DFT results

Compound; Case; Functional; Bond length from Zr to the ligand's carbonyl O [Å]; Zr–OH bond length [Å]; Shortest bond distance between zirconium and an aqua ligand [Å]; max. zirconium–water bond length r(Zr–Ow) [Å]
[Zr(C5H7O2)(OH)(H2O)4]²⁺(aq); "pentagonal bipyramidal, singlet, ligand bound by 2 carbonyl O; ligand, in any protonation state: acetylacetonate"; B3LYP-D4/C-PCM with no outer waters; 2.120; 1.919; 2.264; 2.320